At the GGA-PBE level, K2LiIrO6 (space group Fm-3m) shows a density ρ of 4.61 g/cm^3, an energy relative to competing phases of 31 meV atom⁻¹ and a cohesive energy of 4.01 eV/atom.
According to r2SCAN meta-GGA, Ca2PbSnO6 (space group R3) (no spin) has a density ρ of 6.00 g/cm^3 and a cohesive energy of 4.95 eV/atom.
According to r2SCAN meta-GGA, YRbP2O6 (space group P-31c, No. 163) has a density ρ of 3.51 g/cm^3, an energy relative to competing phases of 48 meV atom⁻¹ and a cohesive energy of 5.68 eV/atom.
According to r2SCAN+U, Ni3Li2O6 (space group P-1, No. 2) has a volume of 9.1 Å3/atom.
At the HSE06 hybrid DFT level, alpha-zinc thioaluminate shows a calculated smallest direct band-gap energy Eg,dir of 3.50 eV, a density ρ of 3.27 g/cm^3 and an energy relative to competing phases of -32 meV atom⁻¹. As measured, it has a density of 3.306 g/cm³ (spinel, X-ray density).
According to r2SCAN+D4, La(OH)3 (space group Pmn21) has a magnetization M of 0.00 μB per atom.
At the GGA-PBE level, ZnMgEu2 (space group Fm-3m, No. 225) shows a magnetization M of 0.00 μB per atom.
According to r2SCAN+rVV10, TaHf2O6Br (space group Cmcm, No. 63) has a ΔEf of -3.24 eV/atom.
At the GGA-PBE level, HfPb2O4 (space group C2/c, No. 15) shows a calculated Eg of 2.75 eV.
According to r2SCAN+U, CrFe3O6 (space group R32, No. 155) has a density ρ of 5.21 g/cm^3 and an energy relative to competing phases of 14 meV atom⁻¹.
At the GGA-PBE level, LiGd2FeO6 (space group P21/c) shows a volume of 11.1 Å3/atom.
At the r2SCAN+U level, K2Mn3V2O11C (space group P6_3/m, No. 176) shows a calculated Eg of 2.38 eV.
At the r2SCAN meta-GGA level, HgSrCs2F6 (space group Fm-3m, No. 225) shows an incompressibility of 52 GPa.
According to r2SCAN meta-GGA, Be3LiO3F (space group R-3m, No. 166) has a ΔEf of -2.98 eV/atom.
According to GGA-PBE, Fe2CaGe2 (space group C2/m, No. 12) has a volume of 16.9 Å3/atom.
At the r2SCAN meta-GGA level, BaNi2P2 (space group I4/mmm) shows a volume of 18.4 Å3/atom.